The band of the antisymmetric deformation of CH3 bonded to O (6 modes per cell) at the reacting site before the step O-Hf(OMe)3* + H2O → O-Hf(OH)(OMe)2* + MeOH (earlier: Hf(OMe)4 monomer binds at O-H and loses OMe as MeOH) on α-cristobalite SiO2(101) with 4.9 single silanols per nm² (1.6 nm² cell) was studied in r2SCAN+rVV10 (remark: such values missed their lab check in r2SCAN+rVV10), where its harmonic vibrational frequency of the band's lowest mode equals 1485 cm^-1 and its max. harmonic freq. in the band equals 1489 cm^-1.